[optB88-vdW on rev-vdW-DF2 geometries] clean monoclinic HfO2(-111), ordered monolayer of the amine C8H19N (R-NH2 → RNH2*, R = octyl), molecular coverage 2.29 nm⁻², 1 per periodic cell (remark: not checked against measurements): ΔE_rxn per molecule (vs uncoated surface + gas, negative if favourable) = -2.30 eV
[rev-vdW-DF2] clean α-Al2O3(0001) surface, ordered monolayer of the carboxylic acid C12H22O2 (R-COOH → RCOO* + H*, R = undec-10-enyl, H* on a surface anion), molecular coverage 5.11 nm⁻², 1 per periodic cell (remark: not checked against measurements): ΔE_rxn per molecule (vs uncoated surface + gas, negative if favourable) = -2.95 eV, SAM formation energy per area vs the unfunctionalized surface and gas-phase precursor (favorable when negative) = -15.1 eV/nm²
[r2SCAN+rVV10 on rev-vdW-DF2 geometries] clean Cu(111) single-crystal surface, ordered monolayer of the alkyne C6H10 (R-C≡CH → RCC* + ½ H2, R = butyl), molecular coverage 4.55 nm⁻², 1 per periodic cell (remark: not checked against measurements): ΔE_rxn per molecule (vs uncoated surface + gas, negative if favourable) = -1.16 eV, work function of the bare surface = 4.94 eV
[r2SCAN+rVV10 on rev-vdW-DF2 geometries] clean W(110) single-crystal surface, ordered monolayer of the carboxylic acid C9H18O2 (R-COOH → RCOO* + ½ H2, R = octyl), molecular coverage 3.54 nm⁻², 1 per periodic cell (remark: not checked against measurements; a carboxylate has bent over, and binds through its carbon too): ΔE_rxn per molecule (vs uncoated surface + gas, negative if favourable) = -3.01 eV
[optB88-vdW on rev-vdW-DF2 geometries] clean Mo(110) single-crystal surface, ordered monolayer of the phosphonic acid C10H6F17O3P (R-PO(OH)2 → RPO3* + H2, R = 1H,1H,2H,2H-perfluorodecyl), molecular coverage 2.38 nm⁻², 1 per periodic cell (remark: not checked against measurements): ΔE_rxn per molecule (vs uncoated surface + gas, negative if favourable) = -4.37 eV
[BEEF-vdW on rev-vdW-DF2 geometries] clean TiN(100) surface, ordered monolayer of the carboxylic acid C13H10O2 (R-COOH → RCOO* + ½ H2, R = biphenyl-4-yl), molecular coverage 3.74 nm⁻², 1 per periodic cell (remark: not checked against measurements): ΔE_rxn per molecule (vs uncoated surface + gas, negative if favourable) = -2.62 eV, work function of the bare surface = 3.15 eV
[BEEF-vdW on rev-vdW-DF2 geometries] clean monoclinic WO3(001), ordered monolayer of the carboxylic acid C19H38O2 (R-COOH → RCOO* + H*, R = octadecyl, H* on a surface anion), molecular coverage 1.84 nm⁻², 1 per periodic cell (remark: not checked against measurements; protons moved, so the layer isn't quite the equation's product): ΔE_rxn per molecule (vs uncoated surface + gas, negative if favourable) = -2.01 eV
[r2SCAN+rVV10 on rev-vdW-DF2 geometries] clean anatase TiO2(101) surface, ordered monolayer of the carboxylic acid C12H24O2 (R-COOH → RCOO* + H*, R = undecyl, H* on a surface anion), molecular coverage 3.45 nm⁻², 2 per periodic cell (remark: not checked against measurements): ΔE_rxn per molecule (vs uncoated surface + gas, negative if favourable) = -2.25 eV
[BEEF-vdW on rev-vdW-DF2 geometries] clean Ru(0001) single-crystal surface, ordered monolayer of the sulfonic acid C4H10O3S (R-SO3H → RSO3* + ½ H2, R = butyl), molecular coverage 3.17 nm⁻², 1 per periodic cell (remark: not checked against measurements): ΔE_rxn per molecule (vs uncoated surface + gas, negative if favourable) = -1.54 eV, work function of the bare surface = 5.23 eV